{"formula": "PbHgSSe", "sg": "R3m", "xc": "MACE-MPA-0 (machine-learned potential)", "E_f [eV atom⁻¹]": -0.24}
{"formula": "La2Ge", "sg": "P63/mmc", "xc": "DFT (PBE)", "E_f [eV atom⁻¹]": -0.55}
{"formula": "shandite Co3Sn2S2", "case": "ferromagnetic", "xc": "DFT (r2SCAN)", "remark": "doubtful: it includes the strain energy of another functional's geometry", "E_f [eV atom⁻¹]": -0.31}
{"formula": "Ga2Te5", "sg": "I4/m", "xc": "DFT (PBE)", "E_f [eV atom⁻¹]": -0.25}
{"formula": "ordered AlSe0.5S0.5", "case": "2D form", "xc": "PET-MAD-S 1.6 (machine-learned potential)", "E_f [eV atom⁻¹]": -0.91}
{"formula": "Au3Sn2Cu2Al2", "sg": "P3m1", "xc": "DFT (PBE)", "remark": "doubtful: it includes the strain energy of another functional's geometry", "E_f [eV atom⁻¹]": -0.12}
{"formula": "VTaC2", "sg": "P4/mmm", "xc": "PW91", "E_f [eV atom⁻¹]": -0.59}
{"formula": "AgCuAl4", "sg": "P4/mmm", "xc": "MACE-MPA-0 (machine-learned potential)", "E_f [eV atom⁻¹]": 0.11}
{"formula": "Cs2VF6", "sg": "Cmcm", "xc": "PBE+U", "E_f [eV atom⁻¹]": -3.19}
{"formula": "MgMo4Al", "sg": "C2/m", "xc": "PET-OMat-S (machine-learned potential)", "E_f [eV atom⁻¹]": 0.07}
{"formula": "BiSbSe2", "sg": "P3m1", "xc": "PBE+D3(BJ)", "E_f [eV atom⁻¹]": -0.24}
{"formula": "BaMnO3", "sg": "R3m", "xc": "PBE+U", "E_f [eV atom⁻¹]": -2.50}
{"formula": "NbP", "sg": "P-6m2", "xc": "WC", "E_f [eV atom⁻¹]": -1.09}
{"formula": "NbReS4", "sg": "P-3m1", "xc": "DFT (PBEsol)", "remark": "doubtful: it includes the strain energy of another functional's geometry", "E_f [eV atom⁻¹]": -0.72}
{"formula": "MgSn7O8", "sg": "I4mm", "xc": "DFT (LDA)", "remark": "doubtful: it includes the strain energy of another functional's geometry", "E_f [eV atom⁻¹]": -1.73}
{"formula": "Ba4Ni2In2O9", "sg": "Fmmm", "xc": "PBE+U", "E_f [eV atom⁻¹]": -2.20}
{"formula": "LaGaO3", "sg": "Pm-3m", "xc": "DFT (r2SCAN)", "E_f [eV atom⁻¹]": -2.97}
{"formula": "CdMg2Bi2", "sg": "P-3m1", "xc": "r2SCAN+D3(BJ)", "E_f [eV atom⁻¹]": -0.12}
{"formula": "ZrNbFe2", "sg": "Amm2", "xc": "PET-OMat-S (machine-learned potential)", "remark": "doubtful: it relaxed to a cell whose proportions differ from the given one's by over 8%", "E_f [eV atom⁻¹]": -0.02}
{"formula": "GaSc2B3Sb6", "sg": "P3m1", "xc": "PET-MAD-S 1.6 (machine-learned potential)", "E_f [eV atom⁻¹]": 0.13}
{"formula": "VSnAs2Cl2", "sg": "P2/m", "xc": "DFT (LDA)", "remark": "doubtful: it includes the strain energy of another functional's geometry", "E_f [eV atom⁻¹]": -0.51}
{"formula": "In2HfSiO7", "sg": "Cm", "xc": "DFT (LDA)", "remark": "doubtful: it includes the strain energy of another functional's geometry", "E_f [eV atom⁻¹]": -2.70}
{"formula": "PbCaRu2O6", "sg": "I-42m", "xc": "SCAN", "remark": "doubtful: it includes the strain energy of another functional's geometry", "E_f [eV atom⁻¹]": -1.58}
{"formula": "ZnSc2S2Se2", "sg": "Cmm2", "xc": "DFT (PBEsol)", "remark": "doubtful: it includes the strain energy of another functional's geometry", "E_f [eV atom⁻¹]": -1.25}